Computed values

## antimonselite (antimony selenide), gap: HSE06, wavelength: 589, thickness: 500
r²SCAN+rVV10 with independent particles and HSE06's gap, where absorption reaches 1 per μm results
remark: by direct transitions alone, 0.10 eV above the indirect gap
photon energy at which absorption reaches 1 per μm: 1.50 eV

## IrVO₄ (iridium vanadium oxide) [P2₁], gap: HSE06, wavelength: 589, thickness: 500
r²SCAN+rVV10 with independent particles and HSE06's gap, where absorption reaches 1 per μm results
remark: by direct transitions alone, 0.07 eV above the indirect gap
photon energy at which absorption reaches 1 per μm: 1.34 eV

## LiSrSb [P63/mmc], gap: HSE06, wavelength: 589, thickness: 500
r²SCAN with independent particles and HSE06's gap, where absorption reaches 1 per μm results
remark: by direct transitions alone, 0.46 eV above the indirect gap
photon energy at which absorption reaches 1 per μm: 1.84 eV

## Ta₂SeI₆ [P1̄], gap: HSE06, wavelength: 589, thickness: 500
r²SCAN+rVV10 with independent particles and HSE06's gap, where absorption reaches 1 per μm results
remark: by direct transitions alone, 0.16 eV above the indirect gap
photon energy at which absorption reaches 1 per μm: 1.31 eV